DFT results

Formula; Symmetry; Case; Functional; Remark; Result
IrCo2Ni; P-6m2; on the lattice of FeCo2Ni; DFT-r2SCAN; -; "density of states N(E) averaged over approximately E_F ± 0.2 eV 0.830 states/eV per atom; avg. Fermi velocity v_F 3.643 10⁵ m/s; spin polarization around the Fermi energy -46.69 %; max. atomic spin moment m_s 1.898 μ_B"
AlGa₂O₆Sc; #146; +1.2% uniaxial strain along [0001]; PET-OMAD-S (machine-learned potential); -; "strain energy 1.147 meV atom⁻¹; uniaxial stress σ (positive in tension) 3.260 GPa"
NbVO5; Cc; +4.5% uniaxial strain along [001], other dimensions held; DFT-PBE; doubtful; CBM effective mass 1.62 m_e
hexagonal boron nitride; -; +2.4% uniaxial strain along [11-20], other dimensions held; rev-vdW-DF2; -; CBM effective mass 0.52 m_e
I₃In₄Sb₃; #10; -1.5% biaxial strain in the (001) plane; DFT-PBEsol; -; volume 32.4 Å³ per atom
As₃ReTa; #8; +1% biaxial strain in the (100) plane; SevenNet-l3i5 (machine-learned potential); -; volume 18.2 Å³ per atom
CNRuTa; #160; on the lattice of TaTiCN; SCAN; -; theoretical minimum direct energy gap 0.769 eV
C₂Ge₇Sn₃; #8; -; DFT-r2SCAN; -; E_form 0.47 eV/atom